First-principles data

wurtzite-structure ZnO containing 16.7 at.% lithium and 16.7 at.% indium relative to total cations, zero stress, single Zn32Li8In8O48 SQS, monodomain state by HSE06 hybrid DFT (remark: not checked against measurements) -> C11 164 GPa, C12 90 GPa, C13 78 GPa, C33 124 GPa, C44 39 GPa
ordered Ga0.125Al0.875N (Cm, No. 8), Ta_i defect, atomically ordered alloy by r2SCAN meta-GGA -> shortest Ta–N separation, defect charge +5 1.97 Å, shortest Ta–N separation, defect charge +3 2.08 Å, shortest Ta–N separation, defect charge +1 2.19 Å, shortest Ta–N separation, defect charge 0 2.02 Å, shortest Ta–N separation, defect charge -1 2.07 Å